| compound | system | method | remark | result |
|---|---|---|---|---|
| SiO2 on fully strained Si0.5Ge0.5(001) (a_∥ = a_Si) | Si dangling bond (backed by two Si and one Ge, a centre of the Pb family) near the interface, 0.9 Å into the Si0.5Ge0.5 from interface 1, total charge 0, reaction: Si• + HF → Si-F + H | r2SCAN+rVV10 | one path at one site in one model; the released atom ends up bonded, not free; an end point may not be fully relaxed; more than one step, with one saddle converged; not checked against measurements | activation barrier in the forward direction 1.31 eV |
| an O vacancy near the interface of SiO2 on the polar faces of 4H-SiC (model 3) | 5.6 Å into the amorphous SiO2 from interface 1, the Si face, (0001), of 4H-SiC against SiO2, total charge 0, reaction: Si-Si + H2 → Si-H + H-Si | r2SCAN+rVV10 | one path at one site in one model; may include a change elsewhere in the stack; not checked against measurements | activation barrier in the forward direction 1.94 eV; activation energy of the reverse reaction 3.30 eV; energy difference between final and initial states, E_f − E_i -1.35 eV |
| dangling bond on a Ge atom back-bonded to three O atoms near the interface between nitrided GeO2 and Ge(001) | 5.1 Å into the amorphous GeO2 from interface 1, total charge 0, reaction: Ge• + HCl → Ge-Cl + H | HISS | one path at one site in one model; the released atom ends up bonded, not free; not checked against measurements | activation barrier in the forward direction 0.93 eV; activation energy of the reverse reaction 1.31 eV; energy difference between final and initial states, E_f − E_i -0.38 eV |
| a regular Si-N bond near the interface of Si3N4 on the polar faces of Al0.25Ga0.75N | 1.1 Å into the amorphous Si3N4 from interface 2, the N face, (000-1), of Al0.25Ga0.75N against Si3N4, total charge 0, reaction: among the atoms of Si-N + a free H atom, a step that forms N-H | HISS | one path at one site in one model; a more direct path may be much lower; an end point may not be fully relaxed; the start is hardly a minimum; the climb out of an intermediate well exceeds this barrier; more than one step, with one saddle converged; not checked against measurements | activation barrier in the forward direction 0.02 eV |
| oxygen vacancy near the Al2O3/Si(001) interface | 0.5 Å into the amorphous Al2O3 from interface 2, the lower (001) face of Si against Al2O3, total charge +1, reaction: H in the O vacancy → the vacancy + H on a nearby anion | HSE06 | one path at one site in one model; not checked against measurements | activation barrier in the forward direction 1.50 eV |
| Si-centred dangling bond with mixed Si₂Ge back-bonding in HfO2/SiO2/Si0.75Ge0.25(001) strained to Si | 0.4 Å into the Si0.75Ge0.25 from interface 1, the upper (001) face of Si0.75Ge0.25 against SiO2, total charge 0, reaction: Si-H + H2O → Si-OH + H2 | r2SCAN+rVV10 | one path at one site in one model; more than one step, with one saddle converged; not checked against measurements | activation barrier in the forward direction 2.96 eV |
| missing O atom near the interface of amorphous La2O3 with amorphous SiO2 | 5.9 Å into the amorphous SiO2 from interface 1, total charge 0, reaction: Si-Si + HF → Si-F + H-Si | r2SCAN+rVV10 | one path at one site in one model; an end point may not be fully relaxed; not checked against measurements | activation barrier in the forward direction 0.95 eV; activation energy of the reverse reaction 2.79 eV; energy difference between final and initial states, E_f − E_i -1.84 eV |
| threefold-coordinated Si atom bonded to two Si and one O, close to the HfO2/Si(001) interface | 0.6 Å into the Si from interface 2, the lower (001) face of Si against HfO2, total charge 0, reaction: among the atoms of Si• + HF, a step that breaks Hf-F and O-Hf and forms Si-F | r2SCAN+rVV10 | one path at one site in one model; a more direct path may be much lower; the reactants have a lower arrangement; not checked against measurements | activation barrier in the forward direction 0.53 eV |
| an O vacancy near the interface of La-doped HfO2/SiO2 on Si(001) | 1.0 Å into the amorphous HfO2 from interface 2, the first interface of SiO2 with HfO2, total charge 0, reaction: the O vacancy + H2 → 2 H on its cations | HSE06 | one path at one site in one model; not checked against measurements | activation barrier in the forward direction 0.50 eV; activation energy of the reverse reaction 1.09 eV; energy difference between final and initial states, E_f − E_i -0.59 eV |
| Si(001)/SiO2 system | Si dangling bond (backed by three Si, a centre of the Pb family) near the interface, 0.9 Å into the Si from interface 1, total charge 0, reaction: Si-Cl + H2O → Si-OH + HCl | r2SCAN+rVV10 | one path at one site in one model; not checked against measurements | activation barrier in the forward direction 1.53 eV |
| AsGaIn≡As• near Al2O3 on As-terminated In0.5Ga0.5As(001) | 1.4 Å into the In0.5Ga0.5As from interface 2, the lower As-terminated (001) face of In0.5Ga0.5As against Al2O3, total charge 0, reaction: among the atoms of As-Cl + H2O, a step that breaks As-Cl, Al-O, Al-O and O-H and forms As-O, O-H, O-Al, Al-Cl and Al-O | HSE06 | one path at one site in one model; a more direct path may be much lower; an end point may not be fully relaxed; more than one step, with one saddle converged; the path dips below its start; not checked against measurements | activation barrier in the forward direction 1.84 eV |
| SiO2 on fully strained Si0.75Ge0.25(001) (a_∥ = a_Si) | Si dangling bond (backed by two Si and one Ge, a model of the Pb1 centre) near the interface, 1.0 Å into the Si0.75Ge0.25 from interface 1, total charge 0, reaction: Si-F + H2O → Si-OH + HF | r2SCAN | one path at one site in one model; a higher saddle may be missing; not checked against measurements | activation barrier in the forward direction 1.39 eV; activation energy of the reverse reaction 1.00 eV |